Computed values

With r²SCAN on r²SCAN+rVV10 geometries, we obtain for a surface O atom (bonded to Si, and to Si of the adsorbate; level with the adsorbate-free surface's top heavy atom) beside reacted SiHCl3 (split into Cl3Si (on O) and H (on Si)) on dehydrated amorphous SiO₂ with strained, exposed Si sites and 1.4 free OH/nm² (adsorbed at a surface density of 0.69 × 10¹⁴ per cm²) (remark: one small patch, and a learned potential made the glass; the surface is metastable, as it has a lower form; other products may be lower) a Bader charge of O (ground state) of -1.61 e and a Bader charge of O (with the core hole, counting its charge) of -0.91 e.